DFT results

| Compound | Symmetry | Case | Theory | Result |
|---|---|---|---|---|
| SrSi₇N₁₀ | #7 | Si self-interstitial | HSE | (+/0) charge transition level above the VBM 3.49 eV; (+/0) charge transition level below the CBM 1.83 eV; (0/2-) charge transition level above the VBM 4.36 eV; (0/2-) charge transition level below the CBM 0.97 eV; (2-/4-) charge transition level above the VBM 4.77 eV; (2-/4-) charge transition level below the CBM 0.55 eV |
| Ba3Al3As5 | R-3c | Se on As's site, site 18e at 0.63 0 0.25 | HSE | (+/0) charge transition level above the VBM 1.85 eV; (+/0) charge transition level below the CBM 0.09 eV; (0/-) charge transition level above the VBM 1.90 eV; (0/-) charge transition level below the CBM 0.04 eV |